Task: estimate the PET-OMat-S (machine-learned potential) result for Pb substituting for Ge (site 3 of 4) in GeSiC (P1) (1 in 8).
Answer: substitution energy 1.45 eV

Task: estimate the rev-vdW-DF2 result for Te substituting for At (site 3 of 3) in TaAt4 (C2/m) (1 in 24) (remark: doubtful: it includes the strain energy of another functional's geometry).
Answer: substitution energy 0.87 eV

Task: estimate the rev-vdW-DF2 result for Si substituting for Al (site 2 of 5) in In2Al5As7 (Cm) (1 in 15) (remark: doubtful: it includes the strain energy of another functional's geometry).
Answer: substitution energy 1.78 eV

Q: What does optPBE-vdW give for cadmium at the indium position in InPdTiMg (P4mm) (on 1 of 8 sublattice sites)?
A: The substitution energy is 0.03 eV.

Task: estimate the BEEF-vdW result for phosphorus at the carbon position (next to 6 Ta) in MoTa2Zr2C5 (C2/m) (on 1 of 15 sublattice sites) (remark: doubtful: it includes the strain energy of another functional's geometry).
Answer: substitution energy 1.39 eV

Q: What does PBEsol give for manganese at the gold position in AlAgAu2Te4 (I-42m) (on 1 of 8 sublattice sites)?
A: The substitution energy is -0.01 eV.

Task: estimate the HSE06 result for hafnium at the vanadium position in V2TaGe6 (C222) (on 1 of 8 sublattice sites).
Answer: substitution energy -0.66 eV

Q: What does r2SCAN+SOC give for Sn substituting for Al in Nb6PtAl (Pm-3) (1 in 4)?
A: The substitution energy is 0.42 eV.